| formula | space group | case | functional | remark | result | experimental value |
|---|---|---|---|---|---|---|
| HfZrO4 | Pban, orthorhombic | - | HSE06@PBE | - | calculated Eg^dir 6.348 eV | - |
| GeSi5N8 | Pm, monoclinic | (001) plane strained biaxially by +2% | LDA | - | calculated energy band gap 3.63 eV | - |
| Sc5InN6 | P2/m, monoclinic | (001) plane strained biaxially by +2.4% | GGA-PBE | - | volume per atom 12.2 Å³ per atom | - |
| TiGeO4 | Cmmm, orthorhombic | - | GGA-PBEsol | without LO-TO splitting | highest optical phonon frequency at Γ 799 cm-1 | - |
| NiTlFeO4 | Pnma, orthorhombic | - | PBE+U | - | volume per atom 11.8 Å³ per atom | - |
| WMoS4 | - | nanosheet | HSE06@PBE | - | E_vac − E_VBM 6.02 eV | - |
| PtAl3 | P4/mmm, tetragonal | - | PET-OMat-S (machine-learned potential) | - | minimum optical phonon frequency ω_min at the Γ point (imaginary modes negative) 72.85 cm-1 | - |
| Al4PAs3 | Pmm2, orthorhombic | - | GFN1-xTB (tight binding) | without LO-TO splitting | highest optical phonon frequency at Γ 404 cm-1 | - |
| Ga3PAs2 | I-4m2, tetragonal | using the Al3PAs2 cell parameters | LDA | - | calculated Eg^dir 0.402 eV | - |
| TaTiN | P31m, trigonal | - | r²SCAN | - | mean density of states in a window of roughly ±0.2 eV centred on EF 0.368 states/eV per atom | - |
| monoclinic Cu2SnS3 | - | - | GGA-PBEsol | - | d_min(Sn–first shell) 2.413 Å; longest Sn bond length in the first coordination shell 2.518 Å | - |
| InAlPAs | P3m1, trigonal | - | GGA-PBEsol | - | E_form -0.33 eV per atom | - |
| MoReS2Se2 | P3m1, trigonal | - | GGA-PBEsol | - | mean density of states in a window of roughly ±0.4 eV centred on EF 0.451 states/eV per atom; degree of spin polarisation around EF 8.68 %; highest spin magnetic moment among all atomic sites 0.401 Bohr magnetons | - |
| zinc-blende SnGe | - | - | SevenNet-l3i5 (machine-learned potential) | - | volume per atom 28.9 Å³ per atom | - |
| Sr3Al2Sn2 | Immm, orthorhombic | (001) plane strained biaxially by +1.5% | GGA-PBEsol | - | mean density of states in a window of roughly ±0.2 eV centred on EF 0.322 states/eV per atom; total energy per atom referenced to zero strain 3.596 meV atom⁻¹; avg. in-plane stress (+ = tension) 1.225 GPa | - |
| AgAlO2 | P4/mmm, tetragonal | using the AgGaO2 cell parameters | PBE+D3(BJ) | - | avg. Fermi velocity vF 2.035 10⁵ m/s | - |
| FeIrP | Amm2, orthorhombic | - | GGA-PBE | - | lattice parameter a 3.667 Å; b-axis lattice constant 10.52 Å; lattice constant c 5.985 Å; crystal density 12.04 g cm⁻³; mean NN distance 2.258 Å; d_min(Ir–first shell) 2.264 Å | - |
| Sn2NbTiO6 | I4mm, tetragonal | - | RPBE | - | calculated energy band gap 0.00 eV | - |
| YIn2AlO6 | R3, rhombohedral | +1.6% axial strain in the [0001] direction | r²SCAN | - | harmonic mean of the directional hole effective masses 2.317 mₑ; total energy per atom referenced to zero strain 1.748 meV atom⁻¹; uniaxial stress (+ tensile, − compressive) 3.160 GPa | - |
| GaAlPSb | I-4m2, tetragonal | - | GGA-PBE | - | CBM effective mass 0.09 mₑ | - |
| Cd3SSe2 | R3, rhombohedral | (0001) plane strained biaxially by +2% | GLLB-SC | - | CBM effective mass 0.12 mₑ | - |
| Mg4Zn3O7 | R3m, rhombohedral | - | PBEsol+D3 | - | harmonic mean of the directional hole effective masses 1.235 mₑ | - |
| AlB5N6 | Amm2, orthorhombic | at p = 2 GPa | rev-vdW-DF2 | - | longest B bond length in the first coordination shell 1.540 Å; relative volume change -4.753 % | - |
| 8H-ZnS | P63mc | started as P63mc (form 1) | HSE | - | calculated energy band gap 3.49 eV | band gap 3.83 eV (8H) |
| Ta2O5 | Pmm2 | -2% biaxial strain in the (001) plane | GGA-PBE | - | CBM effective mass 0.59 mₑ | - |
| K2CuClBr2 | P3m1, trigonal | - | GGA-PBE | - | calculated energy band gap 1.30 eV | - |
| In4SbP3 | P-43m, cubic | +2.4% biaxial strain in (001), no Poisson relaxation | PET-OMat-S (machine-learned potential) | - | minimum optical phonon frequency ω_min at the Γ point (imaginary modes negative) 56.84 cm-1 | - |
| PbHfO3 | I4/m, tetragonal | - | GGA-PBEsol | - | CBM effective mass 0.38 mₑ | - |
| LiCaAgAl | F-43m, cubic | at p = 7.5 GPa | GGA-PBE | - | calculated energy band gap 0.00 eV | - |
| Sn3PbSe2Te2 | I4/mmm, tetragonal | (001) plane strained biaxially by -1.5% | optB88-vdW | - | volume per atom 30.8 Å³ per atom | - |
| InScO3 | P6_3/mmc, hexagonal | (0001) plane strained biaxially by +1.5% | rev-vdW-DF2 | doubtful | harmonic mean of the directional hole effective masses 0.649 mₑ | - |
| Pb2SnTi3O9 | P-3m1, trigonal | - | r²SCAN | - | harmonic mean of the directional hole effective masses 0.450 mₑ | - |